According to HSE06 on r²SCAN geometries, a Zn atom (bonded to 4 O at 1.99 to 2.05 Å) in amorphous In-Ga-Zn oxide (In:Ga:Zn = 1:3:6) (defect-free, quenched sample 7) (remark: such values missed their lab check; a learned potential made the glass) has a ⁶⁷Zn quadrupolar coupling constant C_Q of -13.3 MHz. At the r2SCAN meta-GGA level, a Zn atom (bonded to 4 O at 1.93 to 2.02 Å) in amorphous gallium-zinc oxide (1:2 Ga:Zn) (sample 3, generated by quenching, no defect introduced) (remark: such values missed their lab check; a learned potential made the glass) shows a ⁶⁷Zn quadrupolar coupling constant C_Q of 25.0 MHz and an asymmetry parameter η of the electric field gradient tensor of 0.20. According to r2SCAN meta-GGA, a Zn atom (bonded to 4 O at 1.94 to 1.97 Å) in amorphous gallium-zinc oxide (1:5 Ga:Zn) (sample 7, generated by quenching, no defect introduced) (remark: such values missed their lab check; a learned potential made the glass) has a ⁶⁷Zn quadrupolar coupling constant C_Q of -9.4 MHz and an asymmetry parameter η of the electric field gradient tensor of 0.69. At the r2SCAN meta-GGA level, a Zn atom (bonded to 4 O; 3.36 Å from the defect) at an O vacancy holding one H (charge -1; as H on metal; the missing O was bonded to 4 Zn; nearest metals Zn at 1.7 Å, Zn at 1.8 Å, Zn at 1.9 Å, Zn at 2.1 Å and Zn at 3.2 Å) in amorphous indium-zinc oxide (1:5 In:Zn) (remark: such values missed their lab check; a learned potential made the glass; it may ionize in a larger cell; metals trap two of the electrons, and in HSE06 such forms are almost never as stable as charge +1) shows a ⁶⁷Zn quadrupolar coupling constant C_Q of 26.7 MHz and an asymmetry parameter η of the electric field gradient tensor of 0.44.